Simulation summary

- Cu₃As₂O₈ in P-1, under uniaxial strain of -2.25% in the [100] direction: PET-OMat-S (machine-learned potential) (remark: not the ground state) elastic strain energy 1.429 meV per atom, tension-positive uniaxial stress -1.533 GPa
- PtMg₂O₄ in Cmmm: PBE0-1/3 theoretical direct gap E_g,dir 5.352 eV
- AlTlRh₄Sc₂ in P4/mmm: PBEsol+DMFT largest lasting magnetic moment of any d shell in the paramagnetic regime 0.028 μB, maximum equal-time d-shell moment 1.164 μB, quasi-particle mass in units of the bare band mass 1.061
- TaPd5Zn4 in P4/mmm: PBEsol (remark: without LO-TO splitting) highest phonon wavenumber at q = 0 (without LO–TO splitting) 216 cm^-1
- K₄Na₂SbBi in P-6m2, under uniaxial strain of -1.2% in the [1-100] direction: HSE06 mean strain normal to the load axis 0.253 %
- WO2 in Fm-3m: r²SCAN+D3(BJ) average v_F 1.994 10⁵ m/s
- V3CoN2 in P63/mmc: r2SCAN (remark: doubtful) heat of formation -0.81 eV atom⁻¹
- brookite titania in Pbca, (001) in-plane biaxial strain of +1.5%, no out-of-plane cell relaxation: GFN1-xTB (tight binding) directional harmonic mean hole mass ⟨1/m_h*⟩⁻¹ 2.848 m₀, elastic strain energy 4.380 meV per atom, average in-plane stress (σ_xx + σ_yy)/2 (tensile > 0) 4.716 GPa; vs experimental value: unstrained TiO2 (anatase, I41/amd): hole mass 0.8 m_e
- NiPdScLi in F-43m: LDA electronic DOS in a window of about ±0.2 eV centered on the Fermi energy 0.512 states/eV per atom, average v_F 4.707 10⁵ m/s
- V₃Ti₃CN₅ in P3m1: MACE-MPA-0 (machine-learned potential) single-crystal elastic constant C44 168.3 GPa, ν_VRH 0.282, polycrystalline longitudinal sound velocity 8.932 km/s, polycrystalline transverse sound velocity 4.919 km/s, θ_D^el 779.4 K
- Bi2VAsO8 in I-4: PBEsol mean atomic volume 12.6 Å³/atom
- GaTeS in P21/c: HSE06 theoretical bandgap 0.46 eV